DFT results

WC-type MoP; PBE; lowest optical phonon at the zone centre (negative if imaginary): 392.1 cm⁻¹
orthorhombic SnSiO₄ [Cmmm], under biaxial strain of +1.5% in the (001) plane; PBE; lowest optical phonon at the zone centre (negative if imaginary): 148.7 cm⁻¹; mean electronic relative permittivity: 4.231
orthorhombic SnHfO₄ [Pnc2]; PBEsol; lowest optical phonon at the zone centre (negative if imaginary): 113.6 cm⁻¹; mean electronic relative permittivity: 4.632; long-wavelength refractive index (mean over directions): 2.152
trigonal Pb₃CGe₂ [P3m1]; PET-OMat-S (machine-learned potential); lowest optical phonon at the zone centre (negative if imaginary): 24.42 cm⁻¹
cubic CsO₄Cl; PET-OMat-S (machine-learned potential); lowest optical phonon at the zone centre (negative if imaginary): -39.10 cm⁻¹
tetragonal SrCuGaP₂ [I4̄m2]; PET-OMat-S (machine-learned potential); lowest optical phonon at the zone centre (negative if imaginary): 74.79 cm⁻¹
monoclinic Al₃GaO₆ [Cm]; PET-OMAD-S (machine-learned potential); lowest optical phonon at the zone centre (negative if imaginary): 156.7 cm⁻¹
tetragonal ScPO₄ [I4̄], under biaxial strain of +2.4% in the (001) plane; PET-OMAD-S (machine-learned potential); lowest optical phonon at the zone centre (negative if imaginary): 61.36 cm⁻¹
cubic Ti₃AlN [Pm3̄m]; r2SCAN; lowest optical phonon at the zone centre (negative if imaginary): 145.2 cm⁻¹
Mo3Ag [Pm-3n]; PET-OMAD-S (machine-learned potential); lowest optical phonon at the zone centre (negative if imaginary): 91.86 cm⁻¹
tetragonal Pb₃HgSnS₅ [I4mm]; PET-OMAD-S (machine-learned potential); lowest optical phonon at the zone centre (negative if imaginary): -58.61 cm⁻¹
tetragonal InGa₂N₃ [I4̄m2], under uniaxial strain of -2% in the [001] direction; PET-OMat-S (machine-learned potential); lowest optical phonon at the zone centre (negative if imaginary): 126.3 cm⁻¹